Calculated properties

We ran HSE06 on HfO8SiTi2 (Cmm2, no. 35) and found that its cell volume per atom is 10.2 A^3/atom.
We ran optB88-vdW on the (1 0 0) surface of FMnO3Sr2 (P4/nmm, no. 129) (9.5 Å thick) (remark: not the ground state) and found that its electronic DOS in a window of about ±0.2 eV centered on the Fermi energy is 0.099 states/eV per atom, its electron spin polarization in an energy window around E_F is 100 % and its maximum local spin moment is 3.533 μ_B.
When a N dopant on a S site (N(S)) (site 3 of 5) in In2Rb4S5 (P-1, no. 2) (x_N = 5%) is calculated with PBEsol (remark: doubtful), the calculated largest eigenvalue gap in the neighborhood of the Fermi level is 1.394 eV.
When the (1 0 0) surface of Mo3V3W2 (Immm, no. 71) (4.6 Å thick) is calculated with r2SCAN, the surface energy per unit area is 3.57 J/m2.
We ran r2SCAN on the (110) surface of V4CrMn3 (P4/mmm) (4.0 Å film) and found that its surface energy per unit area is 3.34 J/m2.
We ran PBEsol on an In dopant on a Ge site (In(Ge)) in GeLi2S4Zn (Pc, no. 7) (1 in every 4 substituted) and found that its substitution energy E_sub is 1.16 eV.
When a neutral Pd vacancy (site 1 of 4) in Ca2MnPd9 (P4/mmm) (24-atom cell) is calculated with r2SCAN, the electronic DOS in a window of about ±0.4 eV centered on the Fermi energy is 0.669 states/eV per atom, the electron spin polarization in an energy window around E_F is -4.93 %, the M_tot per cell is 9.855 μ_B and the maximum local spin moment is 4.255 μ_B.
When a neutral Se-on-Te antisite (next to 3 Cd and 1 Mg) in MgCd4Se2Te3 (Cm) (30-atom cell) is calculated with HSE06, the mean outward relaxation of the nearest neighbours around the defect is -0.142 Å and the largest atomic shift in the host crystal is 0.186 Å.
When GaNNb2 (P63/mmc, no. 194) is calculated with PBEsol, the unit cell dimension a is 3.124 Å, the unit-cell parameter c is 13.19 Å, the D_calc is 8.028 g cm⁻³, the avg. NN distance r_NN is 2.308 Å and the min. internuclear distance is 2.145 Å.
We ran PBEsol on CoPt3Si8Ti2W2 (C2/m, no. 12) and found that its heat of formation is -0.48 eV per atom.
When LaTaN2O (Fmmm) is calculated with r2SCAN, the strong optical absorption onset E_onset at 10 μm⁻¹ is 1.805 eV, the reflectance (589 nm) is 31.15 %, the real refractive index (589 nm) is 3.359, the absorption index k at 589 nm is 0.718, the real refractive index (193 nm) is 2.231 and the absorption index k at 193 nm is 1.082.
We ran MVS on a neutral Mg monovacancy (V(Mg)) in ordered SrMgSi0.5Ge0.5 (P4mm, no. 99) (24-atom supercell) and found that its electronic DOS in a window of about ±0.4 eV centered on the Fermi energy is 0.329 states/eV per atom.